First-principles data

At the HSE06 hybrid DFT level, Hf on Si's site near the interface of monoclinic HfO2(001) on amorphous SiO2 (0.9 Å into the amorphous SiO2 from interface 2, at a site bonded to 4 O) (remark: one site in one model; one charge is only metastable; this method missed its lab check) shows an E(-1/-2) − E$_{v}$, m-HfO$_{2}$ of 6.26 eV, a (-1/-2) charge-state transition energy measured downward from the bottom of the monoclinic HfO$_{2}$ conduction band of -0.58 eV, a thermodynamic transition level ε(-1/-2) relative to the valence band maximum of amorphous SiO$_{2}$ of 6.87 eV and a trap depth below the conduction band of amorphous SiO$_{2}$, -1/-2 transition of 0.60 eV.